Task: estimate the DFT (r2SCAN) result for Pb_In (6-fold site) in In2BiSe4 (indium bismuth selenide) (No. 74) (1 in 8).
Answer: substitution energy -0.25 eV

Q: What does PBEsol+U give for neutral Vac_Li (4-fold site) in Cs2Li2TiO4 (cesium lithium titanium oxide) (No. 2) (36-atom cell)?
A: The net spin moment of the cell is 1 μB and the largest spin moment on one atom is 0.186 μB.

Task: estimate the DFT (r2SCAN) result for Zn_Co in ZrTaCoSi2 (zirconium tantalum cobalt silicide) (No. 119) (1 in 5) (remark: doubtful).
Answer: substitution energy 0.50 eV

Task: estimate the rVV10 result for a sheet of MgMn2O8 (P-3m1) (3 layers) (remark: doubtful).
Answer: electron effective mass 3.79 m_e

Q: What does DFT (r2SCAN) give for the (100) face of Hg4ZnS5 (mercury zinc sulfide) (No. 119) (8.1 Å film)?
A: The electron affinity is 4.60 eV.

Task: estimate the DFT (r2SCAN) result for the Ni-Ag compound Ni4Ag3 (No. 139).
Answer: volume 13.4 Å³/atom

Task: estimate the DFT-PBEsol result for neutral Ir_Ga (site 1 of 2) in Fe-Ir-Zn-Ga compound FeIr4ZnGa2 (No. 123) (32-atom cell, from the pure elements).
Answer: formation energy 2.07 eV

Task: estimate the HISS+SOC result for the (100) face of Pb5CdS6 (lead cadmium sulfide) (No. 12) (10.1 Å film).
Answer: ionization potential 5.96 eV

Q: What does PET-MAD-S 1.6 (machine-learned potential) give for WTa6 (C2/m)?
A: The bulk modulus is 148 GPa.

Q: What does r2SCAN+SOC give for W6AgRh17 (C2)?
A: The density of states within about 0.4 eV of the Fermi level is 0.684 states/eV per atom.

Task: estimate the DFT (r2SCAN) result for the (110) surface of Zr2FeIn (P4/mmm) (8.9 Å film).
Answer: magnetic moment 0.15 μB/atom

Q: What does MACE-MPA-0 (machine-learned potential) give for the (110) face of Rh-Pt compound RhPt3 (No. 123) (5.8 Å film)?
A: The surface energy is 2.02 J/m2.